Computed values

crystal; space group; functional; highest infrared-active longitudinal optical mode frequency [1/cm]
CdI2-type vanadium(II) iodide; -; r2SCAN+U+rVV10 and HSE06; 222
Tm(SeO3)Cl; Pnma; DFT-r2SCAN; 913
MnGa4O8; C2/m; r2SCAN+U and HSE06; 807
MgBe2Te3; Cc; r2SCAN and r2SCAN+rVV10; 470